Relaxed structures from a DFT study of the ligand transfer F* + Ga(CH3)3 → CH3* + GaF(CH3)2, which hands CH3 to a top Mg atom (originally bonded to 5 F) on MgF2(110)

They can include metastable forms and reference structures, such as a clean host or a free molecule. Learned potentials proposed many of the starting structures, and made any amorphous part.

A slab (C3F96GaH9Mg48), relaxed in r2SCAN+rVV10 with the first 40 atoms held:
157
Lattice="13.0206 0 0 6.5103 12.1487 0 0 0 25" pbc="T T F"
F 0.002 -0.001 6
F 6.512 -0.001 6
F 6.512 3.036 6
F 13.023 3.036 6
F 6.512 6.074 6
F 13.022 6.073 6
F 6.512 9.111 6
F 13.022 9.111 6
Mg 6.51 1.518 7.135
Mg 13.02 1.518 7.135
Mg 6.51 4.555 7.135
Mg 13.02 4.555 7.135
Mg 6.51 7.592 7.135
Mg 13.02 7.592 7.135
Mg 6.51 10.629 7.135
Mg 13.02 10.629 7.135
F 2.028 1.517 7.167
F 4.482 1.518 7.162
F 8.538 1.517 7.167
F 10.992 1.518 7.162
F 4.481 4.555 7.162
F 8.538 4.554 7.167
F 10.992 4.554 7.162
F 15.048 4.555 7.167
F 4.481 7.592 7.162
F 8.538 7.591 7.167
F 10.992 7.591 7.162
F 15.048 7.592 7.167
F 8.538 10.629 7.167
F 10.992 10.629 7.162
F 15.048 10.629 7.167
F 17.503 10.629 7.162
Mg 3.255 -0.001 7.346
Mg 9.765 -0.001 7.346
Mg 3.255 3.036 7.346
Mg 9.765 3.036 7.346
Mg 3.255 6.074 7.346
Mg 9.765 6.073 7.346
Mg 9.765 9.11 7.346
Mg 16.275 9.111 7.346
F 6.506 0.001 8.547
F 6.506 3.036 8.549
F 13.015 3.036 8.548
F 6.506 6.071 8.548
F 13.016 6.075 8.549
F 13.014 9.112 8.55
F 19.526 12.146 8.55
F 6.504 9.109 8.55
F 3.27 -0.001 9.263
F 3.273 3.036 9.26
F 9.772 3.037 9.259
F 3.27 6.073 9.262
F 9.771 6.076 9.26
F 9.775 9.113 9.261
F 16.286 9.11 9.261
F 16.282 12.146 9.26
F 1.299 1.514 10.523
Mg 3.259 1.511 10.55
F 7.815 1.518 10.518
Mg 9.772 1.517 10.53
F 11.724 1.516 10.535
Mg 6.52 3.037 10.522
Mg 13.027 3.037 10.527
Mg 3.259 4.561 10.547
F 7.816 4.555 10.517
Mg 9.772 4.556 10.53
F 11.724 4.557 10.535
F 14.319 4.559 10.522
Mg 6.519 6.079 10.522
Mg 13.027 6.075 10.532
F 5.218 7.592 10.546
F 7.815 7.597 10.517
Mg 9.769 7.593 10.535
F 11.724 7.591 10.541
F 14.322 7.596 10.522
Mg 16.279 7.592 10.54
Mg 6.514 9.113 10.533
Mg 13.024 9.109 10.532
F 7.811 10.626 10.524
Mg 9.768 10.63 10.543
F 11.728 10.629 10.545
F 14.326 10.624 10.515
Mg 16.28 10.629 10.535
F 18.234 10.63 10.542
Mg 6.516 12.147 10.533
Mg 13.029 12.142 10.519
F 5.225 1.519 10.563
F 5.225 4.554 10.563
F 9.752 0.005 11.815
F 3.227 3.038 11.787
F 9.762 3.037 11.808
F 9.751 6.068 11.815
F 16.26 6.093 11.818
F 9.767 9.105 11.815
F 16.277 9.116 11.812
F 9.75 12.128 11.822
F 6.616 3.037 12.525
F 13.001 3.037 12.506
F 6.579 6.09 12.503
F 13.026 6.08 12.514
F 6.532 9.112 12.521
F 13.042 9.107 12.519
F 6.516 12.141 12.515
F 13.089 12.128 12.498
Mg 9.768 -0.001 13.727
F 4.53 1.524 13.681
Mg 3.277 3.038 13.705
Mg 9.805 3.037 13.716
F 4.529 4.552 13.686
Mg 9.767 6.074 13.728
Mg 9.79 9.119 13.728
Mg 16.3 9.104 13.725
Mg 3.271 0.015 13.763
F 2.034 1.534 13.838
Mg 6.519 1.499 13.849
F 15.054 4.544 13.838
Mg 3.27 6.06 13.756
F 11.001 1.508 13.899
Mg 13.038 1.519 13.916
Mg 6.516 4.569 13.857
F 11.001 4.566 13.898
Mg 13.038 4.555 13.916
F 4.509 7.583 13.895
Mg 6.53 7.599 13.931
F 8.555 7.598 13.93
F 11.006 7.588 13.903
Mg 13.04 7.588 13.939
F 15.069 7.594 13.925
Mg 6.53 10.633 13.94
F 8.559 10.628 13.927
F 11.021 10.639 13.895
Mg 13.041 10.62 13.927
F 15.066 10.624 13.925
F 17.517 10.634 13.903
F 8.542 1.549 13.953
F 8.541 4.525 13.958
F 6.539 0.024 15.038
F 6.527 6.047 15.044
F 0.026 0.01 15.065
F 6.27 3.028 15.077
F 13.028 3.037 15.054
F 13.043 6.063 15.065
F 6.51 9.109 15.074
F 13.021 9.112 15.072
H 2.978 1.408 15.997
H 2.979 4.57 16.007
H 4.567 0.526 16.073
H 4.568 5.44 16.113
C 3.928 1.288 16.529
C 3.924 4.673 16.55
Ga 4.952 2.981 16.823
H 3.655 0.916 17.521
H 3.643 5.026 17.547
H 7.048 2.089 17.973
H 7.05 3.863 17.974
C 6.426 2.977 18.103
H 6.056 2.977 19.131

A slab (C3F96GaH9Mg48), relaxed in r2SCAN+rVV10 with the first 40 atoms held:
157
Lattice="13.0206 0 0 6.5103 12.1487 0 0 0 25" pbc="T T F"
F 0.002 -0.001 6
F 6.512 -0.001 6
F 6.512 3.036 6
F 13.023 3.036 6
F 6.512 6.074 6
F 13.022 6.073 6
F 6.512 9.111 6
F 13.022 9.111 6
Mg 6.51 1.518 7.135
Mg 13.02 1.518 7.135
Mg 6.51 4.555 7.135
Mg 13.02 4.555 7.135
Mg 6.51 7.592 7.135
Mg 13.02 7.592 7.135
Mg 6.51 10.629 7.135
Mg 13.02 10.629 7.135
F 2.028 1.517 7.167
F 4.482 1.518 7.162
F 8.538 1.517 7.167
F 10.992 1.518 7.162
F 4.481 4.555 7.162
F 8.538 4.554 7.167
F 10.992 4.554 7.162
F 15.048 4.555 7.167
F 4.481 7.592 7.162
F 8.538 7.591 7.167
F 10.992 7.591 7.162
F 15.048 7.592 7.167
F 8.538 10.629 7.167
F 10.992 10.629 7.162
F 15.048 10.629 7.167
F 17.503 10.629 7.162
Mg 3.255 -0.001 7.346
Mg 9.765 -0.001 7.346
Mg 3.255 3.036 7.346
Mg 9.765 3.036 7.346
Mg 3.255 6.074 7.346
Mg 9.765 6.073 7.346
Mg 9.765 9.11 7.346
Mg 16.275 9.111 7.346
F 0.001 0.001 8.544
F 6.512 3.036 8.548
F 13.021 3.035 8.548
F 6.512 6.075 8.548
F 13.021 6.071 8.549
F 6.513 9.112 8.548
F 13.023 9.109 8.551
F 13.021 12.146 8.55
F 3.243 0 9.267
F 3.24 3.031 9.26
F 9.762 3.037 9.258
F 9.762 6.076 9.26
F 16.263 6.073 9.259
F 9.759 9.114 9.263
F 16.266 9.111 9.259
F 16.272 12.147 9.26
F 5.212 1.515 10.528
F 7.808 1.516 10.534
Mg 9.76 1.518 10.529
F 11.716 1.517 10.519
Mg 6.504 3.036 10.527
Mg 13.01 3.037 10.521
Mg 3.253 4.559 10.539
F 5.212 4.559 10.521
F 7.808 4.557 10.533
Mg 9.76 4.557 10.529
F 11.716 4.555 10.517
Mg 6.505 6.075 10.53
Mg 13.012 6.078 10.526
F 5.21 7.595 10.52
F 7.808 7.591 10.539
Mg 9.763 7.593 10.535
F 11.717 7.596 10.521
F 14.313 7.591 10.546
Mg 16.273 7.594 10.534
Mg 6.508 9.108 10.53
Mg 13.017 9.112 10.536
F 7.804 10.628 10.541
Mg 9.764 10.632 10.55
F 11.721 10.626 10.528
F 14.317 10.63 10.541
Mg 16.271 10.63 10.535
F 18.226 10.623 10.513
Mg 13.014 12.147 10.535
Mg 19.523 12.141 10.513
F 1.285 1.519 10.561
Mg 3.252 1.508 10.561
F 14.307 4.554 10.559
F 9.776 0.005 11.814
F 3.283 3.044 11.788
F 9.77 3.038 11.808
F 3.271 6.093 11.806
F 9.782 6.067 11.816
F 9.767 9.102 11.816
F 16.272 9.115 11.811
F 9.782 12.127 11.835
F 6.533 3.039 12.506
F 12.915 3.042 12.523
F 6.507 6.08 12.513
F 12.952 6.084 12.51
F 6.489 9.104 12.516
F 13 9.109 12.524
F 13.019 12.141 12.517
F 19.462 12.122 12.488
Mg 9.76 -0.001 13.727
F 1.979 1.533 13.667
Mg 3.234 3.046 13.706
Mg 9.727 3.037 13.716
F 15.007 4.561 13.701
Mg 9.768 6.073 13.73
Mg 16.268 6.065 13.733
Mg 9.745 9.119 13.729
Mg 16.251 9.105 13.723
Mg 3.234 0.019 13.792
F 4.477 1.542 13.837
Mg 13.009 1.491 13.828
F 4.48 4.553 13.839
Mg 6.491 1.52 13.916
F 8.528 1.509 13.901
F 10.988 1.547 13.942
Mg 6.496 4.556 13.914
F 8.532 4.566 13.895
Mg 13.021 4.56 13.875
F 4.466 7.596 13.917
Mg 6.496 7.587 13.937
F 8.529 7.587 13.902
F 10.981 7.594 13.937
Mg 13.006 7.593 13.938
F 15.028 7.581 13.896
Mg 6.487 10.614 13.917
F 8.507 10.633 13.888
F 10.971 10.628 13.935
Mg 12.999 10.632 13.942
F 15.033 10.634 13.905
F 17.484 10.622 13.916
F 10.994 4.522 13.971
F 12.976 0.02 15.025
F 6.484 0.011 15.066
F 6.503 3.039 15.054
F 13.265 2.996 15.074
F 13.027 6.041 15.056
F 6.492 6.064 15.064
F 6.507 9.111 15.069
F 13.027 9.107 15.076
H 1.947 0.343 15.953
H 3.553 1.222 15.963
H 3.561 4.366 16.03
H 15.012 5.248 16.194
C 2.588 1.07 16.46
C 2.621 4.446 16.588
Ga 1.573 2.765 16.808
H 2.831 0.638 17.435
H 2.921 4.744 17.597
H 12.463 1.86 17.861
H 12.527 3.624 18.036
C 13.115 2.706 18.081
H 13.478 2.589 19.105

A slab (C3F96GaH9Mg48), relaxed in r2SCAN+rVV10 with the first 40 atoms held:
157
Lattice="13.0206 0 0 6.5103 12.1487 0 0 0 25" pbc="T T F"
F 0.002 -0.001 6
F 6.512 -0.001 6
F 6.512 3.036 6
F 13.023 3.036 6
F 6.512 6.074 6
F 13.022 6.073 6
F 6.512 9.111 6
F 13.022 9.111 6
Mg 6.51 1.518 7.135
Mg 13.02 1.518 7.135
Mg 6.51 4.555 7.135
Mg 13.02 4.555 7.135
Mg 6.51 7.592 7.135
Mg 13.02 7.592 7.135
Mg 6.51 10.629 7.135
Mg 13.02 10.629 7.135
F 2.028 1.517 7.167
F 4.482 1.518 7.162
F 8.538 1.517 7.167
F 10.992 1.518 7.162
F 4.481 4.555 7.162
F 8.538 4.554 7.167
F 10.992 4.554 7.162
F 15.048 4.555 7.167
F 4.481 7.592 7.162
F 8.538 7.591 7.167
F 10.992 7.591 7.162
F 15.048 7.592 7.167
F 8.538 10.629 7.167
F 10.992 10.629 7.162
F 15.048 10.629 7.167
F 17.503 10.629 7.162
Mg 3.255 -0.001 7.346
Mg 9.765 -0.001 7.346
Mg 3.255 3.036 7.346
Mg 9.765 3.036 7.346
Mg 3.255 6.074 7.346
Mg 9.765 6.073 7.346
Mg 9.765 9.11 7.346
Mg 16.275 9.111 7.346
F 6.508 0.001 8.549
F 13.019 0 8.548
F 6.507 3.037 8.546
F 13.019 3.036 8.55
F 6.507 6.073 8.545
F 6.508 9.109 8.547
F 13.019 9.109 8.55
F 13.02 6.073 8.55
F 3.258 0.01 9.257
F 9.767 0.002 9.256
F 3.258 3.045 9.273
F 9.767 3.036 9.258
F 3.258 6.064 9.273
F 9.767 6.073 9.258
F 9.768 9.106 9.255
F 16.278 9.1 9.258
F 1.296 1.519 10.541
F 5.216 1.517 10.541
F 7.811 1.518 10.523
Mg 9.766 1.518 10.529
F 11.72 1.516 10.528
Mg 6.511 3.035 10.519
Mg 13.02 3.036 10.529
F 7.812 4.555 10.52
Mg 9.766 4.554 10.527
F 11.719 4.555 10.526
Mg 6.511 6.075 10.517
Mg 13.021 6.074 10.532
F 5.216 7.593 10.54
F 7.811 7.593 10.522
Mg 9.767 7.591 10.53
F 11.72 7.593 10.53
F 14.318 7.591 10.542
Mg 6.511 9.113 10.527
Mg 13.022 9.111 10.532
F 7.809 10.628 10.52
Mg 9.766 10.627 10.516
F 11.723 10.628 10.529
F 14.319 10.631 10.522
Mg 16.275 10.631 10.518
F 18.232 10.63 10.526
Mg 6.511 12.147 10.529
Mg 13.021 12.146 10.53
Mg 3.256 1.528 10.555
Mg 3.255 4.555 10.584
F 5.218 4.555 10.55
F 14.315 4.554 10.55
Mg 16.277 7.582 10.555
F 9.759 0.003 11.806
F 3.267 3.03 11.848
F 9.763 3.039 11.809
F 9.763 6.07 11.809
F 9.762 9.107 11.804
F 16.269 9.133 11.791
F 9.762 12.124 11.787
F 3.263 6.08 11.851
F 6.555 3.034 12.503
F 12.975 3.031 12.51
F 6.554 6.076 12.498
F 12.982 6.08 12.513
F 6.537 9.118 12.511
F 13.007 9.122 12.516
F 13.047 12.144 12.515
F 19.512 12.133 12.512
Mg 9.758 0.006 13.717
Mg 9.777 3.038 13.717
Mg 9.777 6.072 13.717
Mg 9.765 9.105 13.715
Mg 16.271 9.124 13.694
Mg 9.757 12.134 13.69
F 2.008 1.479 13.817
F 4.495 1.482 13.808
Mg 3.248 3.019 13.809
F 15.036 4.551 13.824
Mg 16.27 6.086 13.812
F 4.5 7.626 13.805
Mg 6.501 1.521 13.911
F 8.533 1.535 13.929
F 10.991 1.518 13.912
Mg 13.021 1.51 13.911
F 4.5 4.552 13.898
Mg 6.525 4.558 13.854
F 8.543 4.553 13.923
F 10.999 4.555 13.924
Mg 13.033 4.553 13.906
Mg 6.508 7.595 13.902
F 8.538 7.58 13.919
F 10.994 7.59 13.913
Mg 13.026 7.599 13.921
F 15.037 7.628 13.851
Mg 6.506 10.626 13.934
F 8.533 10.615 13.908
F 10.99 10.624 13.9
Mg 13.016 10.635 13.937
F 15.043 10.641 13.914
F 17.499 10.638 13.902
F 6.424 3.066 15.048
F 6.457 6.056 15.04
F 0 0 15.066
F 6.491 0.017 15.07
F 13.063 3.032 15.055
F 13.063 6.071 15.059
F 6.491 9.096 15.065
F 13.013 9.112 15.07
H 2.344 2.836 15.873
H 15.411 6.071 15.906
H 4.007 6.922 15.966
H 3.907 1.929 16.093
C 3.305 2.786 16.401
C 3.374 6.139 16.39
Ga 4.351 4.443 16.708
H 2.986 2.547 17.423
H 6.67 5.103 17.433
H 16.146 6.512 17.389
C 5.93 4.412 17.836
H 6.359 3.413 17.884
H 5.675 4.74 18.847

A slab (CF95H3Mg48), relaxed in r2SCAN+rVV10 with the first 40 atoms held:
147
Lattice="13.0206 0 0 6.5103 12.1487 0 0 0 25" pbc="T T F"
F 0.002 -0.001 6
F 6.512 -0.001 6
F 6.512 3.036 6
F 13.023 3.036 6
F 6.512 6.074 6
F 13.022 6.073 6
F 6.512 9.111 6
F 13.022 9.111 6
Mg 6.51 1.518 7.135
Mg 13.02 1.518 7.135
Mg 6.51 4.555 7.135
Mg 13.02 4.555 7.135
Mg 6.51 7.592 7.135
Mg 13.02 7.592 7.135
Mg 6.51 10.629 7.135
Mg 13.02 10.629 7.135
F 2.028 1.517 7.167
F 4.482 1.518 7.162
F 8.538 1.517 7.167
F 10.992 1.518 7.162
F 4.481 4.555 7.162
F 8.538 4.554 7.167
F 10.992 4.554 7.162
F 15.048 4.555 7.167
F 4.481 7.592 7.162
F 8.538 7.591 7.167
F 10.992 7.591 7.162
F 15.048 7.592 7.167
F 8.538 10.629 7.167
F 10.992 10.629 7.162
F 15.048 10.629 7.167
F 17.503 10.629 7.162
Mg 3.255 -0.001 7.346
Mg 9.765 -0.001 7.346
Mg 3.255 3.036 7.346
Mg 9.765 3.036 7.346
Mg 3.255 6.074 7.346
Mg 9.765 6.073 7.346
Mg 9.765 9.11 7.346
Mg 16.275 9.111 7.346
F 6.509 9.11 8.55
F 13.019 9.111 8.55
F -0.001 -0.001 8.55
F 6.508 0 8.554
F 6.508 3.036 8.555
F 13.019 3.036 8.55
F 6.508 6.072 8.554
F 13.019 6.074 8.55
F 3.258 -0.001 9.258
F 9.766 -0.001 9.258
F 3.256 3.036 9.258
F 9.768 3.036 9.258
F 3.258 6.073 9.258
F 9.766 6.073 9.258
F 9.768 9.111 9.258
F 16.278 9.11 9.258
Mg 6.511 0.003 10.542
F 1.299 1.518 10.532
Mg 3.256 1.517 10.531
F 5.212 1.521 10.54
F 7.81 1.522 10.54
Mg 9.767 1.518 10.532
F 11.723 1.517 10.534
Mg 6.51 3.036 10.544
Mg 13.021 3.036 10.533
Mg 3.255 4.555 10.531
F 5.212 4.551 10.54
F 7.81 4.55 10.54
Mg 9.767 4.555 10.532
F 11.723 4.555 10.534
F 14.32 4.555 10.532
Mg 6.511 6.07 10.542
Mg 13.021 6.074 10.533
F 5.213 7.59 10.538
F 7.81 7.59 10.535
Mg 9.766 7.592 10.532
F 11.723 7.593 10.533
F 14.321 7.593 10.531
Mg 16.277 7.592 10.533
Mg 6.511 9.109 10.531
Mg 13.022 9.112 10.532
F 7.81 10.628 10.531
Mg 9.767 10.629 10.532
F 11.723 10.631 10.537
F 14.32 10.631 10.535
Mg 16.277 10.629 10.532
F 18.233 10.628 10.533
Mg 6.511 12.147 10.533
F 3.252 0 11.806
F 3.253 3.036 11.804
F 9.772 3.036 11.806
F 9.769 6.074 11.805
F 16.273 6.072 11.806
F 9.767 9.111 11.806
F 16.277 9.11 11.806
F 16.28 12.147 11.804
F 6.511 0.013 12.523
F 6.506 3.037 12.547
F 13.021 3.036 12.517
F 6.511 6.059 12.524
F 13.022 6.075 12.517
F 6.513 9.11 12.513
F 13.023 9.111 12.513
F 6.511 12.146 12.517
Mg 3.245 3.036 13.713
Mg 9.771 3.036 13.717
Mg 3.254 6.073 13.717
Mg 9.767 6.076 13.716
Mg 9.77 9.112 13.718
Mg 16.28 9.11 13.718
Mg 9.764 12.147 13.717
Mg 16.277 12.145 13.715
F 2.024 1.516 13.899
F 4.475 1.521 13.909
F 8.545 1.515 13.895
F 10.995 1.515 13.903
Mg 13.019 1.516 13.933
F 4.476 4.551 13.911
F 8.545 4.557 13.897
F 10.995 4.557 13.903
Mg 13.02 4.556 13.933
F 15.045 4.556 13.898
F 4.484 7.589 13.895
Mg 6.513 7.586 13.919
F 8.542 7.595 13.896
F 10.995 7.592 13.901
Mg 13.023 7.595 13.932
F 15.051 7.593 13.904
Mg 6.512 10.626 13.932
F 8.54 10.628 13.903
F 10.994 10.632 13.896
Mg 13.024 10.635 13.92
F 15.052 10.626 13.896
F 17.506 10.629 13.901
Mg 6.513 1.556 13.974
Mg 6.514 4.517 13.975
F 13.019 3.036 15.068
F 6.52 6.082 15.067
F 13.025 6.076 15.068
F 6.508 9.104 15.061
F 13.018 9.118 15.062
F 6.515 12.146 15.069
F 13.031 12.141 15.067
C 6.541 3.035 15.664
H 6.025 2.188 16.138
H 7.54 3.015 16.123
H 6.059 3.9 16.14

A slab (C3F96GaH9Mg48), relaxed in r2SCAN+rVV10 with the first 40 atoms held:
157
Lattice="13.0206 0 0 6.5103 12.1487 0 0 0 25" pbc="T T F"
F 0.002 -0.001 6
F 6.512 -0.001 6
F 6.512 3.036 6
F 13.023 3.036 6
F 6.512 6.074 6
F 13.022 6.073 6
F 6.512 9.111 6
F 13.022 9.111 6
Mg 6.51 1.518 7.135
Mg 13.02 1.518 7.135
Mg 6.51 4.555 7.135
Mg 13.02 4.555 7.135
Mg 6.51 7.592 7.135
Mg 13.02 7.592 7.135
Mg 6.51 10.629 7.135
Mg 13.02 10.629 7.135
F 2.028 1.517 7.167
F 4.482 1.518 7.162
F 8.538 1.517 7.167
F 10.992 1.518 7.162
F 4.481 4.555 7.162
F 8.538 4.554 7.167
F 10.992 4.554 7.162
F 15.048 4.555 7.167
F 4.481 7.592 7.162
F 8.538 7.591 7.167
F 10.992 7.591 7.162
F 15.048 7.592 7.167
F 8.538 10.629 7.167
F 10.992 10.629 7.162
F 15.048 10.629 7.167
F 17.503 10.629 7.162
Mg 3.255 -0.001 7.346
Mg 9.765 -0.001 7.346
Mg 3.255 3.036 7.346
Mg 9.765 3.036 7.346
Mg 3.255 6.074 7.346
Mg 9.765 6.073 7.346
Mg 9.765 9.11 7.346
Mg 16.275 9.111 7.346
F 6.505 0.001 8.547
F 6.506 3.036 8.548
F 13.015 3.036 8.547
F 6.506 6.071 8.547
F 13.016 6.075 8.549
F 13.014 9.112 8.55
F 19.526 12.146 8.549
F 6.504 9.109 8.55
F 3.269 -0.001 9.263
F 3.272 3.036 9.26
F 9.771 3.036 9.258
F 3.269 6.073 9.262
F 9.771 6.075 9.26
F 9.775 9.112 9.261
F 16.286 9.11 9.261
F 16.281 12.147 9.26
F 1.298 1.514 10.523
Mg 3.258 1.511 10.55
F 7.815 1.517 10.518
Mg 9.771 1.517 10.53
F 11.723 1.516 10.534
Mg 6.52 3.036 10.522
Mg 13.026 3.036 10.527
Mg 3.258 4.561 10.547
F 7.815 4.555 10.517
Mg 9.771 4.556 10.53
F 11.723 4.557 10.534
F 14.319 4.558 10.522
Mg 6.518 6.079 10.521
Mg 13.026 6.075 10.532
F 5.217 7.592 10.544
F 7.814 7.597 10.517
Mg 9.769 7.593 10.536
F 11.723 7.591 10.54
F 14.321 7.596 10.522
Mg 16.278 7.593 10.54
Mg 6.513 9.113 10.534
Mg 13.023 9.108 10.533
F 7.81 10.626 10.523
Mg 9.767 10.629 10.542
F 11.727 10.629 10.544
F 14.325 10.624 10.516
Mg 16.279 10.629 10.536
F 18.234 10.63 10.541
Mg 6.516 12.147 10.532
Mg 13.028 12.142 10.519
F 5.224 1.518 10.562
F 5.224 4.554 10.561
F 9.751 0.005 11.815
F 3.227 3.037 11.786
F 9.761 3.037 11.809
F 9.75 6.068 11.816
F 16.26 6.094 11.818
F 9.766 9.104 11.815
F 16.277 9.116 11.814
F 9.749 12.127 11.822
F 6.617 3.037 12.524
F 12.997 3.037 12.506
F 6.579 6.091 12.502
F 13.023 6.08 12.514
F 6.53 9.113 12.52
F 13.04 9.107 12.519
F 6.513 12.141 12.514
F 13.09 12.128 12.499
F 4.528 1.524 13.681
Mg 3.277 3.037 13.704
Mg 9.804 3.036 13.716
F 4.528 4.552 13.684
Mg 9.765 6.074 13.729
Mg 9.789 9.119 13.728
Mg 16.299 9.103 13.727
Mg 16.277 12.147 13.728
Mg 3.269 0.015 13.763
F 2.032 1.533 13.835
Mg 6.517 1.5 13.85
F 15.052 4.543 13.835
Mg 3.268 6.059 13.756
F 11.001 1.508 13.898
Mg 13.037 1.519 13.915
Mg 6.515 4.569 13.856
F 11 4.565 13.897
Mg 13.037 4.554 13.915
F 4.507 7.582 13.896
Mg 6.528 7.599 13.93
F 8.553 7.597 13.929
F 11.005 7.587 13.904
Mg 13.039 7.587 13.938
F 15.067 7.595 13.923
Mg 6.529 10.633 13.939
F 8.558 10.627 13.925
F 11.019 10.639 13.895
Mg 13.039 10.621 13.928
F 15.064 10.623 13.926
F 17.516 10.634 13.904
F 8.54 1.548 13.952
F 8.539 4.524 13.955
F 6.533 0.024 15.039
F 6.526 6.046 15.043
F 0.026 0.011 15.065
F 6.268 3.031 15.075
F 13.03 3.037 15.053
F 13.045 6.062 15.064
F 6.508 9.109 15.073
F 13.02 9.111 15.072
H 2.966 1.422 15.992
H 2.966 4.588 16.001
H 4.558 0.545 16.073
H 4.555 5.462 16.103
C 3.916 1.306 16.526
C 3.913 4.693 16.542
Ga 4.939 3 16.819
H 3.642 0.935 17.518
H 3.633 5.047 17.539
H 7.025 2.105 17.988
H 7.03 3.879 17.988
C 6.404 2.994 18.109
H 6.021 2.995 19.132
